DFT results

crystal, space group, case, theory, remark, result
H-terminated InN(0001)-(2×2) with N adatoms, -, "reaction H* + H* → H2(g) (recombinative desorption) at an adatom and the nearest rest atom (N-H and In-H), surface supercell of 1.30 nm²", HSE06-D3(BJ)//r²SCAN+rVV10, r2SCAN+rVV10 missed its lab check on barriers, activation barrier 2.96 eV; reverse barrier (from the adsorbed products) 0.25 eV
"slab model of the monoclinic HfO2 (-101) surface (P21/c, free-standing, 8 cation layers)", -, after adsorption of 1 NH3 per 35 Å² on each of the two surfaces, r²SCAN+rVV10, not checked against measurements; sensitive to the arrangement of H, effective coordination number in cation layer 7 (counted from the face with the higher vacuum level) 6.8; effective coordination number in cation layer 8 (counted from the face with the higher vacuum level) 5.7
a Ga dangling bond (backed by three As) near the interface of HfO2 on GaAs(110), -, "0.9 Å into the GaAs from interface 2, the lower (110) face of GaAs against HfO2", HSE06, one site in one model, "net spin moment (charge state -1) 0.00 μB; length of the Ga atom's shortest bond, to As (charge state -1) 2.615 Å; intrinsic atomic orbital (IAO) charge of the Ga atom (charge state -1) -0.18 e"
SiI3N(C(CH3)(NCH(CH3)2))(CH(CH3)2)* decomposition to SiI3* and iPr-amd* on CoSi(100) with Co/Si termination, -, "iPr-amd: N,N'-diisopropylacetamidinate", r²SCAN+rVV10//rev-vdW-DF2, "not checked against measurements; an adsorbate has partly split; a lower, chelated state may have been missed; the slab's lower magnetic state isn't used", reaction energy (each species adsorbed separately) -1.63 eV
neutral Si–O bond hydrolysis in SiF3–OSi(OSiH3)3 (SiO2 cluster model) in water, -, "+3 explicit H2O, pure H2O, associative", LC-ωPBE-D3(BJ)/SMD//B3LYP-D4, this method missed its lab check, "Gibbs energy barrier at 25 °C (largest rise from the reactants or any minimum reached first) 38.9 kJ/mol; log10 of the Eyring rate per bond in s⁻¹ (25 °C, in pure water) 6.0"
NiAl, Pm-3m, "Mn diffusion via vacancies, Ni-substitutional, in a pair with V_Ni, rich limits at Δμ_i = 0 or zero vacancy formation energy, whichever is reached first, without other compounds", PBEsol on r²SCAN geometries, the same calculation in r2SCAN missed its lab check; an upper bound; diffusion in real samples may be far faster, activation energy of diffusion with equilibrium vacancies (Ni-rich) 3.76 eV; activation energy of diffusion with equilibrium vacancies (Al-rich) 2.64 eV
amorphous InGaZnO4 of low density (5.53 g/cm³), -, "O atom (bonded to 1 In and 2 Ga; 2.51 Å from the defect) at an O vacancy holding one H (charge +1; as H on metal; the missing O was bonded to 1 In, 2 Ga and 1 Zn; nearest metals Ga at 1.7 Å, In at 2.5 Å, Ga at 2.6 Å, Zn at 2.7 Å and Ga at 3.4 Å)", r²SCAN, such values missed their lab check; a learned potential made the glass, quadrupole coupling C_Q of ¹⁷O 5.62 MHz; field-gradient asymmetry η 0.23
gas-phase reaction In(acac)3 + NH3 → In(NH2)(acac)2 + Hacac, -, acac: acetylacetonato, transition-state theory on ωB97M-V, not checked against measurements; the saddle lies below the separated products; the barrier from the reactants' complex may be much higher, log10 of the rate per molecule in s⁻¹ under 100 Pa of the co-reactant (200 °C) -6.7; log10 of the rate per molecule in s⁻¹ under 100 Pa of the co-reactant (300 °C) -5.1; log10 of the rate per molecule in s⁻¹ under 100 Pa of the co-reactant (400 °C) -4.0
the aqueous equilibrium [MoO4]²⁻ + C2H5NO2 ⇌ [MoO3(C2H3NO2)]²⁻ + H2O, -, "ligand, in any protonation state: acetohydroxamate", ωB97M-V/SMD//B3LYP-D4 with no outer waters, "not checked against measurements, and ωB97M-V/SMD's mean absolute error on binding constants is 8.1 log units", log10 of the equilibrium constant at 25 °C 0.3; standard Gibbs energy of reaction at 25 °C -1.8 kJ/mol
a-In-Zn-O (cation ratio In:Zn = 1:1), -, "O atom (bonded to 2 In and 2 Zn at 1.97 to 2.23 Å), non-defective cell, melt-quench realization 3", LAK on r²SCAN geometries, such values missed their lab check; a learned potential made the glass, quadrupole coupling C_Q of ¹⁷O -1.71 MHz
V grown pseudomorphically on clean TiN(111) with Ti termination, -, -, rev-vdW-DF2, the same calculation in r2SCAN+rVV10 missed its lab check on wetting; the program warned about an electronic state; the slab's magnetism may be an artefact, binding energy per atom of the first monolayer against free atoms (positive if bound) 5.01 eV
gas-phase reaction ZrPhCl3 → ZrCl3 + Ph, -, -, ωB97M-V//PBE0-D3(BJ), not checked against measurements, bond dissociation enthalpy at 298 K 331.2 kJ/mol; Gibbs energy of reaction at 298 K and 1 bar 282 kJ/mol; Gibbs energy of reaction at 500 K and 1 bar 246 kJ/mol; Gibbs energy of reaction at 700 K and 1 bar 211 kJ/mol
θ-Al2O3, C2/m, "interstitial Ga, in the lowest form on its migration path", GGA-PBEsol, a rival form or path lies close; not checked against measurements, "lowest principal value of the elastic dipole (positive if it expands the crystal) (charge +1, Fermi level at the valence band top) 13.8 eV; middle principal value of the elastic dipole (positive if it expands the crystal) (charge +1, Fermi level at the valence band top) 24.2 eV; highest principal value of the elastic dipole (positive if it expands the crystal) (charge +1, Fermi level at the valence band top) 37.5 eV"
isolated neutral C–Ta atom pair, -, "lowest-lying state found, measured from the free-atom dissociation limit", scalar-relativistic r²SCAN, not checked against measurements, interaction energy (0.2 Å apart) 6994.0 eV; interaction energy (0.25 Å apart) 4251.1 eV; interaction energy (0.3 Å apart) 2767.6 eV; interaction energy (0.35 Å apart) 1868.1 eV; interaction energy (0.4 Å apart) 1291.6 eV; interaction energy (0.45 Å apart) 915.6 eV
"β-Si3N4(0001) (NH2: 6.0 nm⁻², NH: 6.0 nm⁻²)", -, "etch step (*N)2(*NH)SiBr + HF(g) + H2O(g) → (*N)2(*NH)SiF + HBr(g) + H2O(g) (HF replacing Br, with H2O as the proton's relay), in-plane cell area of 1.50 nm²", r²SCAN+rVV10, the saddle covers only part of the step, "change in the cell's outward dipole (at the transition state, from the surface before the step) -0.47 e Å"
cubic SrTiO3, -, Fe_Ti, HSE06, -, "distance from the Fe atom to its nearest neighbour, O (charge -2) 2.04 Å; displacement of the Fe atom from the lattice site (charge -2) 0.00 Å"